First-principles data

ZrCoSi2 (Pmn21)
functional: DFT (PBEsol)
density of states within about 0.2 eV of the Fermi level: 0.443 states/eV per atom

L21 Ni2MnSn
functional: DFT-LDA
density of states within about 0.2 eV of the Fermi level: 0.703 states/eV per atom
mean Fermi velocity: 4.035 10⁵ m/s
spin polarisation near the Fermi level: -30.40 %
largest spin moment on one atom: 3.195 μB

Ca3Ga (#225), on the lattice of Sr3Ga
functional: DFT (PBEsol)
density of states within about 0.2 eV of the Fermi level: 0.771 states/eV per atom
mean Fermi velocity: 4.318 10⁵ m/s

K5NBr2 (#123), at 2 GPa
functional: DFT (PBE)
remark: doubtful
density of states within about 0.2 eV of the Fermi level: 0.132 states/eV per atom

Pt2SiGe (Pmc21), +1.5% uniaxial strain along [100]
functional: TPSS
density of states within about 0.2 eV of the Fermi level: 0.243 states/eV per atom

Zr2Si (I4/mcm), +4.5% biaxial strain in the (001) plane
functional: revPBE
density of states within about 0.2 eV of the Fermi level: 0.454 states/eV per atom

AgAu4Pd (#187), at 3 GPa
functional: DFT (PBEsol)
remark: doubtful
density of states within about 0.2 eV of the Fermi level: 0.336 states/eV per atom

CrSSe, 2D sheet, on the lattice of VSSe
functional: DFT (PBEsol)
density of states within about 0.2 eV of the Fermi level: 0.959 states/eV per atom
spin polarisation near the Fermi level: 77.22 %
largest spin moment on one atom: 2.077 μB

zirconium(III) nitride (ZrN) (#194)
functional: RPBE
density of states within about 0.2 eV of the Fermi level: 0.264 states/eV per atom

HfPtSiP (#129)
functional: optB88-vdW
density of states within about 0.2 eV of the Fermi level: 0.430 states/eV per atom

Ti2PtS2Se4 (#156)
functional: r2SCAN+rVV10
density of states within about 0.2 eV of the Fermi level: 0.190 states/eV per atom

Fe2PtNi (#47)
functional: DFT (PBEsol)
density of states within about 0.2 eV of the Fermi level: 0.621 states/eV per atom
mean Fermi velocity: 4.194 10⁵ m/s
spin polarisation near the Fermi level: -44.23 %
largest spin moment on one atom: 2.709 μB